First-principles data

EtOH adsorbed on bare cubic TaN(100), distorted, coverage 0.65 per nm², intact | r²SCAN+rVV10 (remark: the thin slab distorts; the surface is metastable, as it has a lower form) | shortest bond from adsorbate O to surface Ta: 2.22 Å | largest change in C-O bond length on adsorption: 0.022 Å | largest change in O-H bond length on adsorption: 0.015 Å